| Formula | Symmetry | System | Method | Mean radial displacement of the defect's first coordination shell (positive outward) [Å] | Largest displacement of a host atom [Å] |
|---|---|---|---|---|---|
| AgInS$_2$ | No. 43 | v$_\text{S}^{0}$ center, (110)-oriented, in-plane biaxial strain of -1%, supercell size 32 atoms | PBEsol | -0.612 | 0.895 |
| HgZnTe$_2$ | No. 186 | Hg$_\text{Zn}^{0}$ center, 32 atoms/cell | r2SCAN | 0.135 | 0.170 |
| HfTa$_2$C$_3$ | No. 10 | v$_\text{C}^{0}$ center (site 3 of 4), 24 atoms/cell | PBEsol | 0.047 | 0.083 |
| HfTa2Nb2C5 | Cm | neutral C vacancy (site 5 of 5), 30-atom cell | PBEsol | 0.080 | 0.125 |
| ZrGeSb | P4/nmm | neutral Ge vacancy, 24-atom cell | PBEsol | -0.005 | 0.040 |
| Mo$_2$SSe$_3$ | No. 156 | v$_\text{Mo}^{0}$ center (next to 3 S and 3 Se), 24 atoms/cell | PBE+D3(BJ) | -0.033 | 0.111 |
| NbMoN$_2$ | No. 187 | v$_\text{N}^{0}$ center, 36 atoms/cell | PBE | -0.044 | 0.086 |
| InGaAlN$_3$ | No. 8 | v$_\text{Ga}^{0}$ center (site 2 of 2), 36 atoms/cell | PBE | 0.216 | 0.273 |
| Si3Ge2Sn | P3m1 | neutral Sn vacancy, 24-atom cell | PBEsol | -0.506 | 0.648 |
| Mg$_2$ZnS$_3$ | No. 71 | v$_\text{Mg}^{0}$ center, 30 atoms/cell | PBE | 0.106 | 0.253 |
| HfZrTi$_2$S$_8$ | No. 156 | v$_\text{Ti}^{0}$ center (site 2 of 2), 36 atoms/cell | PBE+D3(BJ) | -0.194 | 0.859 |
| low cristobalite (SiO$_2$) | - | v$_\text{Si}^{0}$ center, 24 atoms/cell | PBE | -0.160 | 0.520 |
| Si$_2$CGe | No. 156 | Ge$_\text{Si}^{0}$ center (site 1 of 6), 36 atoms/cell | PBEsol | 0.051 | 0.070 |
| In$_2$Ga$_2$N$_3$As | No. 6 | v$_\text{N}^{0}$ center (site 3 of 3), 32 atoms/cell | PBE | -0.041 | 0.548 |
| MgCdZn$_2$S$_4$ | No. 156 | Zn$_\text{Cd}^{0}$ center, 32 atoms/cell | PBE | -0.151 | 0.169 |
| Si5C | C2/m | neutral Si vacancy (site 4 of 5), 24-atom cell | PBE | -0.490 | 1.607 |
| Mg2GaAl3O8 | P1 | neutral O vacancy (site 7 of 8), 28-atom cell | r2SCAN | -0.133 | 0.227 |
| B2 RuSi | - | Si$_\text{Ru}^{0}$ center, 32 atoms/cell | PBE | 0.045 | 0.045 |
| Hf3ZrO8 | Amm2 | neutral Hf vacancy (site 1 of 2), 24-atom cell | r2SCAN | 0.035 | 0.294 |
| Mg2Pd3O8 | P63mc | neutral O vacancy (next to 3 Pd), 26-atom cell | PBEsol | -0.054 | 0.059 |
| Sc5InN6 | C2/m | neutral N vacancy (next to 1 In and 5 Sc), 24-atom cell | PBEsol | 0.045 | 0.238 |
| PbSnO$_2$ | No. 99 | v$_\text{Pb}^{0}$ center, 32 atoms/cell | rev-vdW-DF2 | 0.189 | 0.190 |
| L10 MnPd | - | Mn$_\text{Pd}^{0}$ center, 32 atoms/cell | PBE | -0.007 | 0.063 |
| MgZnO$_2$ | No. 115 | v$_\text{Zn}^{0}$ center, 32 atoms/cell | PBEsol | 0.240 | 0.245 |
| Zn2SeS | P-4m2 | neutral S-on-Se antisite, 32-atom cell | r2SCAN | -0.086 | 0.086 |
| WRuSi | P31m | neutral Si vacancy (9-fold site), 27-atom cell | r2SCAN | -0.144 | 0.393 |
| BiSb$_3$Te$_6$ | No. 8 | v$_\text{Sb}^{0}$ center (site 1 of 3), 30 atoms/cell | PBE+D3(BJ) | -0.064 | 0.150 |
| R8 Ge | R-3 | neutral Ge vacancy (site 1 of 2), 32-atom cell | PBE | -0.036 | 0.739 |
| CaF2-type CoSi$_2$ | - | v$_\text{Si}^{0}$ center, 24 atoms/cell | PBEsol | -0.014 | 0.014 |
| TaWS$_2$Se$_2$ | No. 187 | v$_\text{Ta}^{0}$ center, 24 atoms/cell | PBE+D3(BJ) | -0.013 | 0.074 |
| Ir$_2$Pd | No. 139 | Ir$_\text{Pd}^{0}$ center, 27 atoms/cell | PBE | -0.019 | 0.027 |
| MgLa$_2$Ni$_2$ | No. 127 | v$_\text{La}^{0}$ center, 30 atoms/cell | PBEsol | 0.057 | 0.210 |